## AuHf2Rh2 (P4/mbm)
DFT (r2SCAN) results
absorption of a small sphere in water (400 to 700 nm): 14 μm²/μm³
absorption of a small sphere in water (700 to 1350 nm): 6.3 μm²/μm³

## HfNb3C4 (Cmmm)
DFT (r2SCAN) results
absorption of a small sphere in water (400 to 700 nm): 18 μm²/μm³
absorption of a small sphere in water (700 to 1350 nm): 8.4 μm²/μm³

## Hf3N8TaZr3 (R-3m)
DFT (r2SCAN) results
absorption of a small sphere in water (400 to 700 nm): 40 μm²/μm³
absorption of a small sphere in water (700 to 1350 nm): 4.2 μm²/μm³

## Sr2Au3Ga4Bi (P-4m2)
DFT (r2SCAN) results
absorption of a small sphere in water (400 to 700 nm): 17 μm²/μm³
absorption of a small sphere in water (700 to 1350 nm): 4.7 μm²/μm³

## As2Sb3Sc6Te (C2/m)
DFT (r2SCAN) results
absorption of a small sphere in water (400 to 700 nm): 12 μm²/μm³
absorption of a small sphere in water (700 to 1350 nm): 5.2 μm²/μm³

## SiTa2Zr (Cmcm)
DFT (r2SCAN) results
absorption of a small sphere in water (400 to 700 nm): 14 μm²/μm³
absorption of a small sphere in water (700 to 1350 nm): 4.6 μm²/μm³

## CeCoSi (P4/nmm)
DFT (r2SCAN) results
absorption of a small sphere in water (400 to 700 nm): 17 μm²/μm³
absorption of a small sphere in water (700 to 1350 nm): 4.9 μm²/μm³

## Ag4SbSe5 (I4/m)
DFT (r2SCAN) results
absorption of a small sphere in water (400 to 700 nm): 19 μm²/μm³
absorption of a small sphere in water (700 to 1350 nm): 12 μm²/μm³

## ScMgPtCu (F-43m)
DFT (r2SCAN) results
absorption of a small sphere in water (400 to 700 nm): 29 μm²/μm³
absorption of a small sphere in water (700 to 1350 nm): 3.8 μm²/μm³

## Ni2RuSc5 (I4/mcm)
DFT (r2SCAN) results
absorption of a small sphere in water (400 to 700 nm): 13 μm²/μm³
absorption of a small sphere in water (700 to 1350 nm): 5.6 μm²/μm³

## Co2TaTe6 (C2/m)
r2SCAN+rVV10 results
absorption of a small sphere in water (400 to 700 nm): 14 μm²/μm³
absorption of a small sphere in water (700 to 1350 nm): 3.8 μm²/μm³

## NdNi9Si2 (I41/amd)
DFT (r2SCAN) results
absorption of a small sphere in water (400 to 700 nm): 17 μm²/μm³
absorption of a small sphere in water (700 to 1350 nm): 3.4 μm²/μm³

## AsNiZr2 (Amm2)
DFT (r2SCAN) results
absorption of a small sphere in water (400 to 700 nm): 15 μm²/μm³
absorption of a small sphere in water (700 to 1350 nm): 5.5 μm²/μm³

## La4GeSb2Te (P2/m)
r2SCAN+rVV10 results
absorption of a small sphere in water (400 to 700 nm): 13 μm²/μm³
absorption of a small sphere in water (700 to 1350 nm): 6.4 μm²/μm³

## CoFeSnZr (F-43m)
DFT (r2SCAN) results
absorption of a small sphere in water (400 to 700 nm): 9.9 μm²/μm³
absorption of a small sphere in water (700 to 1350 nm): 6.1 μm²/μm³

## Ag4La3Zn2 (C2/m)
DFT (r2SCAN) results
absorption of a small sphere in water (400 to 700 nm): 33 μm²/μm³
absorption of a small sphere in water (700 to 1350 nm): 3.6 μm²/μm³